Computed values

Zr12AgZn3 (space group P4/mmm)
functional: r2SCAN
colour CIELAB (L*): 83
colour CIELAB (a*): 0.00
colour CIELAB (b*): 7
colour CIELAB (C*): 7

AlZn₄Cu₃Y₂ (space group P4̄m2, #115)
functional: r2SCAN
colour CIELAB (L*): 84
colour CIELAB (a*): 2
colour CIELAB (b*): 23
colour CIELAB (C*): 23

Hf₄InC₂Bi (space group P6̄m2, #187)
functional: r2SCAN
colour CIELAB (L*): 77
colour CIELAB (a*): -3
colour CIELAB (b*): 4
colour CIELAB (C*): 5

GaTaPd₂ (space group P4/mmm, #123)
functional: r2SCAN
colour CIELAB (L*): 76
colour CIELAB (a*): 3
colour CIELAB (b*): 10
colour CIELAB (C*): 11

Ga₂InAu₄ (space group R3̄m, #166)
functional: r2SCAN
colour CIELAB (L*): 91
colour CIELAB (a*): 1
colour CIELAB (b*): -1
colour CIELAB (C*): 1

PtY₄TeS₂ (space group P2/m, #10)
functional: r2SCAN
colour CIELAB (L*): 59
colour CIELAB (a*): 5
colour CIELAB (b*): 1
colour CIELAB (C*): 5

AlGa₂Ca₂ (space group C2/m, #12)
functional: r2SCAN
colour CIELAB (L*): 79
colour CIELAB (a*): 2
colour CIELAB (b*): -3
colour CIELAB (C*): 3

Al₆PdY₂ (space group P3̄m1, #164)
functional: r2SCAN
colour CIELAB (L*): 80
colour CIELAB (a*): 0.00
colour CIELAB (b*): 0.00
colour CIELAB (C*): 1

ZnPt₆Ru (space group P4/mmm, #123)
functional: r2SCAN
colour CIELAB (L*): 87
colour CIELAB (a*): 0.00
colour CIELAB (b*): 2
colour CIELAB (C*): 2

AlIrLa (space group Pbcm, #57)
functional: r2SCAN
colour CIELAB (L*): 79
colour CIELAB (a*): -2
colour CIELAB (b*): 6
colour CIELAB (C*): 6

Cu₃NiLa₂Ge₄ (space group P4̄m2, #115)
functional: r2SCAN
colour CIELAB (L*): 76
colour CIELAB (a*): 0.00
colour CIELAB (b*): 2
colour CIELAB (C*): 2

SrCuTe2Se4 (space group I-42m)
functional: r2SCAN+rVV10
colour CIELAB (L*): 68
colour CIELAB (a*): 1
colour CIELAB (b*): 5
colour CIELAB (C*): 5